Calculations on wurtzite-structure AlN containing 16.7 at.% magnesium and 16.7 at.% titanium relative to total cations ((0001) film, +3% epitaxial strain, one Al32Mg8Ti8N48 SQS supercell, single-domain state) with PBEsol (remark: not checked against measurements) yield a piezoelectric constant e31 of -0.53 C/m², a piezoelectric constant e15 of -0.08 C/m² and a piezoelectric constant e31,f of a clamped film of -3.70 C/m². With PBEsol, we obtain for Al- and Nb-codoped o-Hf0.5Zr0.5O2 (Pca2₁), Al at 12.5% and Nb at 12.5% of the cation sublattice (0 GPa, Hf12Zr12Al4Nb4O64 quasirandom supercell, single configuration, single domain, 1-axis on the long axis, 3-axis on the polarization vector as defined from cubic fluorite) (remark: not checked against measurements) a piezoelectric constant e31 of -3.28 C/m², a piezoelectric constant e32 of -2.09 C/m², a piezoelectric constant e15 of -0.57 C/m² and a piezoelectric constant e24 of 0.59 C/m². Calculations on polar orthorhombic (Pca21) HfO2 with Mg on 9.38% of the cation sites and compensating vacancies on 4.69% of the O sites (stress-free, one quasi-random Hf29Mg3O61 cell, single domain, axis 1 the long one and 3 along the polarization as counted from fluorite) with HSE06 (remark: not checked against measurements) yield a piezoelectric constant e31 of -0.28 C/m², a piezoelectric constant e32 of -0.79 C/m², a piezoelectric constant e15 of 0.12 C/m² and a piezoelectric constant e24 of 0.82 C/m². Calculations on polar orthorhombic ZrO2 (space group 29) with cation-site Al at 6.25% and compensating O vacancies on 1.56% of the O sublattice (biaxially strained (+2%) (111) film, one Zr30Al2O63 special quasi-random supercell, monodomain state, direction 1 the long axis and direction 3 the polar axis, with P measured from fluorite) with LDA (remark: not checked against measurements) yield a piezoelectric constant e31 of -1.43 C/m², a piezoelectric constant e32 of -2.13 C/m², a piezoelectric constant e15 of -0.22 C/m² and a piezoelectric constant e24 of 1.08 C/m². With HSE06, we obtain for wurtzite GaN with Ca on 25% of the cation sites and Ta on 12.5% of the cation sites (stress-free, one quasi-random Ga30Ca12Ta6N48 cell, single domain) (remark: not checked against measurements) a piezoelectric constant e31 of -0.69 C/m², a piezoelectric constant e15 of -0.33 C/m² and a piezoelectric constant e31,f of a clamped film of -0.70 C/m². With LDA, we obtain for Ga- and Ta-codoped o-ZrO2 (Pca2₁), Ga at 12.5% and Ta at 12.5% of the cation sublattice (0 GPa, Zr24Ga4Ta4O64 quasirandom supercell, single configuration, single domain, 1-axis on the long axis, 3-axis on the polarization vector as defined from cubic fluorite) (remark: not checked against measurements; linear only in small strains) a piezoelectric constant e31 of -2.53 C/m², a piezoelectric constant e32 of -2.42 C/m², a piezoelectric constant e15 of -0.35 C/m² and a piezoelectric constant e24 of 1.03 C/m². Calculations on vacancy-compensated 12.5 cation% La-doped HfO2 in the polar Pca21 structure (3.12% of O sites vacant, dopants grouped on neighbouring cation sites) (fully relaxed (zero stress), Hf28La4O62 supercell, single ferroelectric domain, Voigt axes 1 ∥ long lattice vector and 3 ∥ P counted from fluorite) with r2SCAN (remark: not checked against measurements; the polar phase is strongly distorted) yield a piezoelectric constant e31 of -0.81 C/m², a piezoelectric constant e32 of -1.03 C/m², a piezoelectric constant e15 of 0.29 C/m² and a piezoelectric constant e24 of 1.24 C/m². With r²SCAN+rVV10, we obtain for polar orthorhombic ZrO2 (space group 29) with cation-site Be at 3.12% and compensating O vacancies on 1.56% of the O sublattice (biaxially strained (0%) (111) film, one Zr31BeO63 special quasi-random supercell, monodomain state, direction 1 the long axis and direction 3 the polar axis, with P measured from fluorite) (remark: not checked against measurements) a piezoelectric constant e31 of -1.56 C/m², a piezoelectric constant e32 of -2.07 C/m², a piezoelectric constant e15 of -0.11 C/m² and a piezoelectric constant e24 of 0.68 C/m². With LDA, we obtain for polar orthorhombic (Pca21) ZrO2 with La on 6.25% of the cation sites and compensating vacancies on 1.56% of the O sites ((001) film at -3% biaxial strain, one quasi-random Zr30La2O63 cell, single domain, axis 1 the long one and 3 along the polarization as counted from fluorite) (remark: not checked against measurements) a piezoelectric constant e31 of 0.03 C/m², a piezoelectric constant e32 of -1.86 C/m², a piezoelectric constant e15 of 0.15 C/m² and a piezoelectric constant e24 of 0.91 C/m². Calculations on polar orthorhombic ZrO2 (space group 29) with cation-site Er at 6.25% and compensating O vacancies on 1.56% of the O sublattice (biaxially strained (-2%) (001) film, one Zr30Er2O63 special quasi-random supercell, monodomain state, direction 1 the long axis and direction 3 the polar axis, with P measured from fluorite) with PBEsol (remark: not checked against measurements) yield a piezoelectric constant e31 of -0.32 C/m², a piezoelectric constant e32 of -1.82 C/m², a piezoelectric constant e15 of 0.03 C/m² and a piezoelectric constant e24 of 0.89 C/m². With LDA, we obtain for polar orthorhombic (Pca21) Hf0.5Zr0.5O2 with Sc on 6.25% of the cation sites and compensating vacancies on 1.56% of the O sites ((001) film at -2% biaxial strain, one quasi-random Hf15Zr15Sc2O63 cell, single domain, axis 1 the long one and 3 along the polarization as counted from fluorite) (remark: not checked against measurements) a piezoelectric constant e31 of -0.30 C/m², a piezoelectric constant e32 of -1.55 C/m², a piezoelectric constant e15 of 0.06 C/m² and a piezoelectric constant e24 of 0.90 C/m². Calculations on ZrO2 in the polar orthorhombic Pca2_1 phase ((001) layer strained biaxially by -3%, no domain walls, long axis as 1 and polarization direction as 3, fluorite taken as the nonpolar reference) with r2SCAN (remark: not checked against measurements) yield a piezoelectric constant e31 of -0.72 C/m², a piezoelectric constant e32 of -2.09 C/m², a piezoelectric constant e15 of -0.01 C/m² and a piezoelectric constant e24 of 0.91 C/m². Calculations on orthorhombic Pca2_1 HfO2 with Al and Sc on 6.25% and 6.25% of the cation sites and compensating V_O on 3.12% of the O sites (0 GPa, Hf28Al2Sc2O62 quasirandom supercell, single configuration, single domain, 1-axis on the long axis, 3-axis on the polarization vector as defined from cubic fluorite) with r2SCAN (remark: not checked against measurements) yield a piezoelectric constant e31 of -0.65 C/m², a piezoelectric constant e32 of -2.52 C/m², a piezoelectric constant e15 of -0.29 C/m² and a piezoelectric constant e24 of 1.55 C/m². Calculations on orthorhombic Pca2_1 ZrO2 with Y and Ge on 6.25% and 3.12% of the cation sites and compensating V_O on 1.56% of the O sites (0 GPa, Zr29Y2GeO63 quasirandom supercell, single configuration, single domain, 1-axis on the long axis, 3-axis on the polarization vector as defined from cubic fluorite) with r2SCAN (remark: not checked against measurements) yield a piezoelectric constant e31 of -1.09 C/m², a piezoelectric constant e32 of -1.49 C/m², a piezoelectric constant e15 of -0.03 C/m² and a piezoelectric constant e24 of 0.79 C/m². Calculations on polar orthorhombic (Pca21) Hf0.5Zr0.5O2 with Al on 12.5% of the cation sites and Ta on 12.5% of the cation sites (stress-free, one quasi-random Hf12Zr12Al4Ta4O64 cell, single domain, axis 1 the long one and 3 along the polarization as counted from fluorite) with r²SCAN+rVV10 (remark: not checked against measurements) yield a piezoelectric constant e31 of -3.46 C/m², a piezoelectric constant e32 of -2.05 C/m², a piezoelectric constant e15 of -0.58 C/m² and a piezoelectric constant e24 of 0.52 C/m². Calculations on orthorhombic Pca2_1 ZrO2 with Y and Si on 6.25% and 3.12% of the cation sites and compensating V_O on 1.56% of the O sites (0 GPa, Zr29Y2SiO63 quasirandom supercell, single configuration, single domain, 1-axis on the long axis, 3-axis on the polarization vector as defined from cubic fluorite) with HSE06 (remark: not checked against measurements) yield a piezoelectric constant e31 of -0.91 C/m², a piezoelectric constant e32 of -1.07 C/m², a piezoelectric constant e15 of -0.03 C/m² and a piezoelectric constant e24 of 0.69 C/m². Calculations on polar orthorhombic Hf0.5Zr0.5O2 (space group 29) with cation-site Sc at 12.5% and compensating O vacancies on 3.12% of the O sublattice (biaxially strained (0%) (001) film, one Hf14Zr14Sc4O62 special quasi-random supercell, monodomain state, direction 1 the long axis and direction 3 the polar axis, with P measured from fluorite) with r2SCAN (remark: not checked against measurements) yield a piezoelectric constant e31 of -0.24 C/m², a piezoelectric constant e32 of -1.37 C/m², a piezoelectric constant e15 of 0.00 C/m² and a piezoelectric constant e24 of 0.73 C/m². Calculations on polar orthorhombic (Pca21) ZrO2 with Ge on 6.25% of the cation sites and uncompensated vacancies on 3.12% of the O sites (stress-free, one quasi-random Zr30Ge2O62 cell, single domain, axis 1 the long one and 3 along the polarization as counted from fluorite) with r2SCAN (remark: not checked against measurements) yield a piezoelectric constant e31 of -1.95 C/m², a piezoelectric constant e32 of -1.91 C/m², a piezoelectric constant e15 of -0.39 C/m² and a piezoelectric constant e24 of 0.64 C/m². Calculations on HfO2 (Pca2₁) doped with Ti at 12.5% of the cation sublattice (0 GPa, Hf28Ti4O64 quasirandom supercell, single configuration, single domain, 1-axis on the long axis, 3-axis on the polarization vector as defined from cubic fluorite) with r2SCAN (remark: not checked against measurements) yield a piezoelectric constant e31 of -4.00 C/m², a piezoelectric constant e32 of -2.46 C/m², a piezoelectric constant e15 of -0.63 C/m² and a piezoelectric constant e24 of 0.58 C/m². Calculations on ZrO2 doped with 12.5% Mo (cation-site basis) in the polar orthorhombic Pca2_1 phase, with 6.25% cation vacancies (cation-site basis) as charge compensation (0 GPa, Zr26Mo4O64 quasirandom supercell, single configuration, single domain, 1-axis on the long axis, 3-axis on the polarization vector as defined from cubic fluorite) with HSE06 (remark: not checked against measurements; the polar phase is strongly distorted) yield a piezoelectric constant e31 of -1.41 C/m², a piezoelectric constant e32 of -1.62 C/m², a piezoelectric constant e15 of -0.28 C/m² and a piezoelectric constant e24 of 0.61 C/m². With HSE06, we obtain for polar orthorhombic (Pca21) Hf0.5Zr0.5O2 with Ce on 25% of the cation sites (stress-free, one quasi-random Hf12Zr12Ce8O64 cell, single domain, axis 1 the long one and 3 along the polarization as counted from fluorite) (remark: not checked against measurements; the polar phase is strongly distorted) a piezoelectric constant e31 of -1.14 C/m², a piezoelectric constant e32 of -1.20 C/m², a piezoelectric constant e15 of -0.18 C/m² and a piezoelectric constant e24 of 0.63 C/m². Calculations on polar orthorhombic ZrO2 (space group 29) with cation-site Al at 6.25% and compensating O vacancies on 1.56% of the O sublattice (0 GPa, Zr30Al2O63 quasirandom supercell, single configuration, single domain, 1-axis on the long axis, 3-axis on the polarization vector as defined from cubic fluorite) with LDA (remark: not checked against measurements) yield a piezoelectric constant e31 of -1.23 C/m², a piezoelectric constant e32 of -2.29 C/m², a piezoelectric constant e15 of -0.28 C/m² and a piezoelectric constant e24 of 1.07 C/m². Calculations on polar orthorhombic (Pca21) ZrO2 with Ti on 6.25% of the cation sites ((001) film at -3% biaxial strain, one quasi-random Zr30Ti2O64 cell, single domain, axis 1 the long one and 3 along the polarization as counted from fluorite) with PBEsol (remark: not checked against measurements) yield a piezoelectric constant e31 of -0.71 C/m², a piezoelectric constant e32 of -2.20 C/m², a piezoelectric constant e15 of -0.03 C/m² and a piezoelectric constant e24 of 1.02 C/m². Calculations on polar orthorhombic ZrO2 (space group 29) with cation-site Ba at 3.12% and compensating O vacancies on 1.56% of the O sublattice (biaxially strained (-2%) (001) film, one Zr31BaO63 special quasi-random supercell, monodomain state, direction 1 the long axis and direction 3 the polar axis, with P measured from fluorite) with r²SCAN+rVV10 (remark: not checked against measurements) yield a piezoelectric constant e31 of -0.88 C/m², a piezoelectric constant e32 of -2.12 C/m², a piezoelectric constant e15 of -0.08 C/m² and a piezoelectric constant e24 of 0.74 C/m². With r²SCAN+rVV10, we obtain for polar orthorhombic (Pca21) ZrO2 with La on 12.5% of the cation sites, Ti on 6.25% of the cation sites and compensating vacancies on 3.12% of the O sites (stress-free, one quasi-random Zr26La4Ti2O62 cell, single domain, axis 1 the long one and 3 along the polarization as counted from fluorite) (remark: not checked against measurements; the polar phase is strongly distorted) a piezoelectric constant e31 of 1.78 C/m², a piezoelectric constant e32 of -0.67 C/m², a piezoelectric constant e15 of 0.50 C/m² and a piezoelectric constant e24 of 1.42 C/m². With PBEsol, we obtain for polar orthorhombic Hf0.5Zr0.5O2 (space group 29) with cation-site Yb at 12.5% and compensating O vacancies on 3.12% of the O sublattice (0 GPa, Hf14Zr14Yb4O62 quasirandom supercell, single configuration, single domain, 1-axis on the long axis, 3-axis on the polarization vector as defined from cubic fluorite) (remark: not checked against measurements) a piezoelectric constant e31 of 0.27 C/m², a piezoelectric constant e32 of -1.00 C/m², a piezoelectric constant e15 of 0.25 C/m² and a piezoelectric constant e24 of 0.79 C/m². Calculations on polar orthorhombic Hf0.5Zr0.5O2 (space group 29) with cation-site Ga at 6.25% and compensating O vacancies on 1.56% of the O sublattice (biaxially strained (-3%) (001) film, one Hf15Zr15Ga2O63 special quasi-random supercell, monodomain state, direction 1 the long axis and direction 3 the polar axis, with P measured from fluorite) with r²SCAN+rVV10 (remark: not checked against measurements) yield a piezoelectric constant e31 of -0.11 C/m², a piezoelectric constant e32 of -1.81 C/m², a piezoelectric constant e15 of 0.13 C/m² and a piezoelectric constant e24 of 1.01 C/m². Calculations on polar orthorhombic (Pca21) Hf0.5Zr0.5O2 with Ge on 6.25% of the cation sites ((111) film at +2% biaxial strain, one quasi-random Hf15Zr15Ge2O64 cell, single domain, axis 1 the long one and 3 along the polarization as counted from fluorite) with r2SCAN (remark: not checked against measurements) yield a piezoelectric constant e31 of -6.15 C/m², a piezoelectric constant e32 of -3.66 C/m², a piezoelectric constant e15 of -0.79 C/m² and a piezoelectric constant e24 of 0.74 C/m². With PBEsol, we obtain for wurtzite-structure AlN containing 16.7 at.% calcium and 16.7 at.% silicon relative to total cations ((0001) film, -2% epitaxial strain, one Al32Ca8Si8N48 SQS supercell, single-domain state) (remark: not checked against measurements) a piezoelectric constant e31 of -0.75 C/m², a piezoelectric constant e15 of -0.53 C/m² and a piezoelectric constant e31,f of a clamped film of -1.02 C/m². Calculations on orthorhombic Pca2_1 Hf0.5Zr0.5O2 with Y and Ge on 6.25% and 3.12% of the cation sites and compensating V_O on 1.56% of the O sites (0 GPa, Zr15Hf14Y2GeO63 quasirandom supercell, single configuration, single domain, 1-axis on the long axis, 3-axis on the polarization vector as defined from cubic fluorite) with LDA (remark: not checked against measurements) yield a piezoelectric constant e31 of -0.86 C/m², a piezoelectric constant e32 of -1.21 C/m², a piezoelectric constant e15 of -0.03 C/m² and a piezoelectric constant e24 of 0.69 C/m². With r2SCAN, we obtain for polar orthorhombic (Pca21) HfO2 with Gd on 6.25% of the cation sites and compensating vacancies on 1.56% of the O sites ((001) film at -3% biaxial strain, one quasi-random Hf30Gd2O63 cell, single domain, axis 1 the long one and 3 along the polarization as counted from fluorite) (remark: not checked against measurements) a piezoelectric constant e31 of -0.62 C/m², a piezoelectric constant e32 of -1.59 C/m², a piezoelectric constant e15 of 0.05 C/m² and a piezoelectric constant e24 of 0.81 C/m². Calculations on polar orthorhombic Hf0.5Zr0.5O2 (space group 29) with cation-site Sr at 6.25% and compensating O vacancies on 3.12% of the O sublattice (biaxially strained (-2%) (001) film, one Hf15Zr15Sr2O62 special quasi-random supercell, monodomain state, direction 1 the long axis and direction 3 the polar axis, with P measured from fluorite) with r²SCAN+rVV10 (remark: not checked against measurements) yield a piezoelectric constant e31 of -0.65 C/m², a piezoelectric constant e32 of -2.04 C/m², a piezoelectric constant e15 of -0.04 C/m² and a piezoelectric constant e24 of 0.61 C/m².